Calculated properties

Within PBEsol, HfInN2 (P4/nmm) (4/4 superlattice) is found to have a volume of 12.1 Å³ per atom.

A free-standing 2D crystal of gallium selenide (2L, θ = 180°, Se atop Se) was studied in HSEsol, where its calculated band gap equals 2.35 eV.

V4C2SnGe (P-3m1) (2/2 superlattice) was studied in HSE06, where its density of states within about 0.4 eV of the Fermi level equals 0.492 states/eV per atom.

Within HSE06, Fe3AlGe2 (P4/mmm) (remark: doubtful: it includes the strain energy of another functional's geometry) is found to have an energy of formation of 0.42 eV per atom.

Within PBEsol, Cd2ScN (R-3m) is found to have a volume of 18.0 Å³ per atom.

PdPtZn2O4 (R-3m) (1/1 superlattice) was studied in PBEsol, where its volume equals 11.4 Å³ per atom.

RuAl2 (Pnma) was studied in PBEsol, where its energy of formation equals -0.60 eV per atom.

BaNiSn (C2/m) was studied in OFR2, where its density of states within about 0.4 eV of the Fermi level equals 0.612 states/eV per atom.

Within MACE-MPA-0+D3(BJ) (machine-learned potential), ThSnS3 (P2_1/m) is found to have an energy of formation of -1.48 eV per atom.

Sc2Ti2GaGe (P4/nmm) (2/2 superlattice) was studied in optPBE-vdW, where its calculated band gap equals 0.00 eV.

ZnSiAsP (I2_12_12_1) (1/1 superlattice) was studied in HSE06, where its calculated band gap equals 1.87 eV.

L10 VIr (P4/mmm) was studied in HSE06, where its density of states within about 0.4 eV of the Fermi level equals 0.755 states/eV per atom.

Within r2SCAN, TiCo2CuAlGa (Pmm2) (1/1 superlattice) is found to have a volume of 12.4 Å³ per atom.

TiNi2Ge2 (I4/mmm) was studied in MACE-MPA-0 (machine-learned potential), where its volume equals 14.1 Å³ per atom.

Within rev-vdW-DF2, LiTlCl4 (C2/m) is found to have a bulk modulus of 18 GPa.

Zr4C3S (Cmmm) was studied in PBEsol, where its energy of formation equals -1.10 eV per atom.

Ti4WRu3 (P4/mmm) was studied in PBEsol, where its bulk modulus equals 226 GPa.

Nb2NiRu (Pmmm) (3/3 superlattice) was studied in PBEsol, where its density of states within about 0.4 eV of the Fermi level equals 0.998 states/eV per atom.

K2AgF5 (P4/mmm) was studied in LDA (remark: doubtful: it includes the strain energy of another functional's geometry), where its energy of formation equals -2.16 eV per atom.

YSeS (Pmmm) (1/1 superlattice) was studied in r2SCAN, where its mean electron mass equals 0.32 electron masses.

AgAuIn4 (P4/nbm) (1/1 superlattice) was studied in vdW-DF-cx (remark: doubtful: it includes the strain energy of another functional's geometry), where its energy of formation equals -0.10 eV per atom.

AgCuAlGaSe2Te2 (C2) (1/1 superlattice) was studied in mBJ (remark: doubtful), where its hole mass (harmonic mean over directions) equals 0.439 m_e.

YZn2Al2 (P4/nmm) was studied in PET-MAD-S 1.6 (machine-learned potential), where its bulk modulus equals 82 GPa.

Within r2SCAN, TaCoCu2 (Pmmn) is found to have an energy of formation of 0.02 eV per atom.